Q: What does r²SCAN+rVV10 give for 2H-WSe2 (space group P63/mmc)?
A: The magnetization M is 0.00 μB per atom.

Task: estimate the r²SCAN result for HfPtAl (space group P6₃/mmc) (remark: the magnetic order is undecided).
Answer: magnetization M 0.07 μB per atom

Q: What does r²SCAN+U+rVV10 give for KVWCl6 (space group R3)?
A: The E_form is -1.52 eV/atom.

Task: estimate the r²SCAN result for potassium triselenide (K₂Se₃) (space group Cmc2₁).
Answer: r2SCAN electronic dielectric constant 5.39

Q: What does r²SCAN give for PtRh₂O₄ (space group P3̄m1)?
A: The ρ_calc is 9.23 g/cm³, the decomposition energy ΔEd (compound minus competing phases) is 104 meV atom⁻¹, the cohesion energy is 4.71 eV/atom and the density of states at the Fermi level is 0.53 per eV per atom.

Task: estimate the r²SCAN result for KMnAlAs₂ (space group I4̄m2).
Answer: ρ_calc 3.77 g/cm³ and cohesion energy 3.36 eV/atom

Q: What does r²SCAN+rVV10 give for Sc(OH)2Br (space group P21/m)?
A: The calculated direct gap Eg^dir is 2.93 eV.

Task: estimate the r²SCAN+U result for LiMg₂CoO₄ (space group R3̄m).
Answer: magnetization M 0.00 μB per atom

Q: What does r²SCAN+rVV10 give for Na₂Be(CO₃)₂ (space group C2/c)?
A: The calculated electronic band gap is 5.93 eV.

Task: estimate the r²SCAN+rVV10 result for cobalt monochloride (CoCl) (space group F4̄3m).
Answer: volume per atom 18.7 Å³/atom

Task: estimate the r²SCAN result for Ba₂Mg₁₄Pt₃ (space group R3̄m).
Answer: magnetization M 0.00 μB per atom

Task: estimate the r²SCAN+D4 result for hafnium trisulfide (HfS₃) (space group P2₁/m).
Answer: E_form -1.39 eV/atom